DFT (PBEsol) predicts that the AgAlCuNi(110) surface (P4mm, no. 99) (slab thickness = 4.1 Å) has a surface energy per unit area of 1.50 J/m2.
EAM (force field) gives the (100) surface of FeCoNi (Imm2) (5.0 Å film) a surface energy per unit area of 2.02 J/m2.
MACE-MPA-0 (machine-learned potential) gives the ordered Hf<sub>0.5</sub>Ti<sub>0.5</sub>O<sub>2</sub>(001) surface (P2/c, no. 13) (slab thickness = 10.1 Å) a surface energy per unit area of 1.06 J/m2.
DFT (PBE) predicts that the MnP<sub>2</sub>V(010) surface (Pmn2<sub>1</sub>, no. 31) (slab thickness = 5.3 Å) (remark: doubtful: it includes the strain energy of another functional's geometry) has a surface energy per unit area of 2.43 J/m2.